Calculated properties

[HSE06 on r2SCAN geometries] zinc-blende SiC (3C, F-43m) with 6.25% Bi substitution on the Si sublattice (3.0×10²¹ dopants/cm³), periodic neutral impurities, r2SCAN lattice of the undoped host, spin-orbit coupling neglected (remark: this method missed its lab check): calculated bandgap shift upon doping, measured between the host-like band edges = -0.042 eV
[TASK on r2SCAN geometries] P42/mnm SnO₂ containing 5.7×10²⁰ Mo atoms/cm³ in place of 2.08% of the Sn atoms, periodic neutral impurities, r2SCAN lattice of the undoped host, spin-orbit coupling neglected (remark: the same calculation in HSE06 missed its lab check; other states lie between the host-like edges): calculated bandgap shift upon doping, measured between the host-like band edges = 0.070 eV
[DFT (r2SCAN)] Si3Ge (P-4m2) with Sn on 12.5% of the Ge sites (1.5×10²¹ cm⁻³), ordered alloy, periodic array of neutral dopants, at the undoped r2SCAN lattice, no spin-orbit coupling (remark: the same calculation in HSE06 missed its lab check): calculated bandgap shift upon doping, measured between the host-like band edges = -0.071 eV
[HSE06 on r2SCAN geometries] rhombohedral InGaZnO₄ (R3m) with Ge substituting for 11.1% of the Zn (1.4×10²¹ dopants per cm³), host crystal with unmixed Ga and Zn layers at its undoped r2SCAN lattice constants, regularly spaced neutral dopants, without spin-orbit effects (remark: this method missed its lab check): calculated bandgap shift upon doping, measured between the host-like band edges = -0.256 eV